Ba6Ag5Ga (C2/m) by r²SCAN → a-axis length 10.03 Å, b-axis lattice constant 17.29 Å, unit-cell edge length c 5.756 Å
Mo2TiSiC4 (P3m1, No. 156) by r²SCAN → a-axis length 3.310 Å, unit-cell edge length c 10.36 Å, calculated density 5.336 g/cm^3, average nearest-neighbour interatomic distance 1.976 Å, shortest nearest-neighbor distance 1.933 Å
Pb4SSe2Te (P4/mmm, No. 123) by r²SCAN → a-axis length 4.420 Å, unit-cell edge length c 12.38 Å
MgCu8In3 (P3m1) by r²SCAN → a-axis length 5.042 Å, unit-cell edge length c 7.856 Å
Ge5Si (P21/m, No. 11) by HSE → a-axis length 6.901 Å, b-axis lattice constant 3.991 Å, unit-cell edge length c 9.763 Å, calculated density 4.831 g/cm^3, average nearest-neighbour interatomic distance 2.422 Å, conventional unit cell angle β 90.06 degrees
NbSiSb (P4/nmm) by r²SCAN → a-axis length 3.652 Å, unit-cell edge length c 8.213 Å, calculated density 7.359 g/cm^3, average nearest-neighbour interatomic distance 2.702 Å, mean nearest-neighbour (NN) distance of antimony for a coordination number of 9 3.037 Å
Mo4AlS8 (F-43m), Ti substituting for Mo, 1 in 8 by GGA-PBEsol → a-axis length 9.681 Å, ⟨d⟩ from the doped site to its 9 NNs 2.632 Å, ΔV/V (per-atom volumes) 0.568 %
FrSbO3 (R-3, No. 148), Cl_O, 1 in 18 by GGA-PBEsol → a-axis length 5.515 Å, unit-cell edge length c 27.92 Å, ⟨d⟩ from the doped site to its 2 NNs 2.877 Å, ΔV/V (per-atom volumes) 6.720 %